According to DFT (r2SCAN), a Ga atom (neighbours O at 1.78, 1.80 and 1.81 Å; nearest metal In at 2.99 Å; 1.8 Å from the defect) at an O vacancy (charge +1; the missing O was bonded to 1 In and 2 Ga; nearest metals Ga at 1.8 Å, Ga at 1.8 Å, In at 2.3 Å, Zn at 3.1 Å and Ga at 3.4 Å) in amorphous In-Ga-Zn oxide (In:Ga:Zn = 1:1:2) (remark: not checked against measurements; a learned potential made the glass; this method's Ga and In couplings were 30 to 70% too small in two measured radicals; the isotropic part lacks core polarization; this form is never the stable one in HSE06) has an a_iso for ⁶⁹Ga of 422 MHz, a ⁶⁹Ga principal hyperfine coupling (smallest in magnitude) of 379 MHz, a gallium-69 principal hyperfine parameter A of intermediate magnitude of 382 MHz and a ⁶⁹Ga hyperfine principal value (largest in magnitude) of 504 MHz.

At the ωB97M-V//ωB97X-D3(BJ) level, the gas-phase dissociation BMe(NH3) → B(NH3) + CH3 (remark: not checked against measurements) shows a bond dissociation energy at 0 K of 3.82 eV.

According to r2SCAN+rVV10, a free-standing (101) slab of nonpolar orthorhombic (Pbcn) Hf0.5Zr0.5O2 with 12 cation layers (hkl relative to a 4.9 Å × 5.7 Å × 5.2 Å cell, alternating Hf and Zr cation planes, unpassivated) (remark: the same calculation in HSE06 missed its lab check; the k-mesh can miss a band edge) has an ionization energy from the bulk VBM at the surface with the higher vacuum level of 7.32 eV and an IE from the bulk valence band edge (lower-E_vac face) of 7.25 eV.

According to DFT (r2SCAN), the 13 non-hydroxyl O atoms (those within 4 Å of the defect) at interstitial H (charge +1; as a hydroxyl; nearest metals In at 2.7 Å, In at 2.8 Å, In at 2.9 Å, In at 3.0 Å and In at 3.1 Å) in amorphous mixed oxide of indium, gallium and zinc in the atomic proportions 4:1:1 (remark: not checked against measurements; a learned potential made the glass; includes a lasting rearrangement of the glass; without the cell's charged background, about 0.2 eV higher per unit of positive charge) has an average initial-state O 1s BE shift vs. the same atoms in the defect-free cell of -0.03 eV.

At the optB88-vdW//rev-vdW-DF2 level, SiH2SiH2 adsorbed on Ni/Si-terminated NiSi(111) (remark: the same calculation in rev-vdW-DF2 missed its lab check) shows a formation energy relative to SiH4(g) and H2(g) of -1.18 eV.

At the r2SCAN+rVV10//rev-vdW-DF2 level, surface decomposition of AlH(CH3)2Br* to Al(CH3)2Br* + H* on the Al termination of Al3Ti(110) (remark: this method puts whole depositions too far uphill; an adsorbate has partly split) shows an energy of reaction with all species adsorbed separately of 0.20 eV.

At the LAK on r2SCAN geometries level, an O atom (bonded to 2 In and 1 Zn; 3.52 Å from the defect) at an O vacancy (charge 0; the missing O was bonded to 3 In and 1 Zn; nearest metals In at 1.8 Å, In at 2.0 Å, Zn at 2.1 Å, In at 2.6 Å and Ga at 3.3 Å) in amorphous mixed oxide of indium, gallium and zinc in the atomic proportions 2:1:1 (remark: such values missed their lab check; a learned potential made the glass) shows a ¹⁷O C_Q of 4.22 MHz.

At the RPBE//rev-vdW-DF2 level, Al–acac bond breaking (Al(acac)I* → AlI* + acac*) on the Al/Ni-terminated NiAl(110) slab (acac: acetylacetonate) shows a forward barrier Ea,fwd, referenced to the adsorbed reactant of 1.25 eV.

According to DD-r2SCAN, Mn on Sn's site in rutile SnO2 (P42/mnm) (in its lowest form at each charge) (remark: not checked against measurements) has a (0/1-) acceptor level above the valence band of 2.90 eV, a linear pressure coefficient of ε(0/-1) − E_VBM of 36 meV/GPa and a shift per unit pressure of the (0/-1) trap depth measured from the conduction band edge, EC − ET of 17 meV/GPa.

At the r2SCAN+rVV10 level, the clean GaN(10-10) surface with an adsorbed Cu_6 cluster (before reaction with the surface) (remark: this method missed its lab check) shows an energy of the heaped or upright form less the flat-lying form of 0.07 eV.

At the r2SCAN on r2SCAN+rVV10 geometries level, an S atom (in FS; bonded to F, and to Si of the surface) of reacted SF4 (split into FS (on Si) and 3 × F (on Si)) on bare Si(100), with buckled dimers (p(2×2)) (coverage 0.85 per nm²) (remark: other products may be lower; less sure, as electrons probably drifted into a level that the hole pulls down) shows a net Bader charge of the core-ionized sulfur atom, core-hole charge included of 0.12 e and an adsorbate Bader electron gain in the core-hole state (overstates charge transfer) of 0.53.

At the DFT (r2SCAN) level, a Ga atom (bonded to 5 O; 3.99 Å from the defect) at an O vacancy holding one H (charge -1; as H on metal; the missing O was bonded to 1 Ga and 2 Zn; nearest metals Ga at 1.7 Å, Zn at 1.9 Å, Zn at 2.1 Å, Ga at 3.2 Å and Ga at 3.6 Å) in non-crystalline InGaZnO4 (remark: such values missed their lab check; a learned potential made the glass; it may ionize in a larger cell; metals trap two of the electrons, and in HSE06 such forms are almost never as stable as charge +1) shows a gallium-71 quadrupolar coupling C_Q of 22.4 MHz and an EFG asymmetry parameter η of 0.64.